First-principles data

Crystal	Symmetry	Case	Theory	RPBE energy above the lower-energy polymorph in the attempt's report [meV atom⁻¹]
anhydrous lithium hydroxide	P4/nmm	compare: structure	RPBE against the same structure	-31
double perovskite tricalcium tungstate	-	compare: structure	RPBE against the same structure	35
NiSiTi	P-62m	compare: structure	RPBE against the same structure	38